According to PBEsol, EuRhGa (P4/nmm, no. 129) has an energy of formation of -0.71 eV per atom.
At the optB88-vdW level, LaInSe2 (Pmn21, no. 31) (remark: doubtful: it includes the strain energy of another functional's geometry) shows an energy of formation of -1.41 eV per atom.
At the r2SCAN+rVV10 level, TiCu5 (Cmmm) shows an energy of formation of 0.01 eV per atom.
At the mBEEF level, YSeO3F (P21/m) (remark: doubtful: it includes the strain energy of another functional's geometry) shows an energy of formation of -2.69 eV per atom.
At the RPA@r2SCAN level, LiHf2N3 (P-3m1, no. 164) shows an energy of formation of -1.62 eV per atom.
At the r2SCAN level, CsLiCdSe2 (I-4m2, no. 119) shows an energy of formation of -1.25 eV per atom.
According to SevenNet-l3i5 (machine-learned potential), Zr2MoPt (Fm-3m, no. 225) has an energy of formation of -0.58 eV per atom.
At the r2SCAN level, NiCo5 (P2/m, no. 10) shows an energy of formation of -0.01 eV per atom.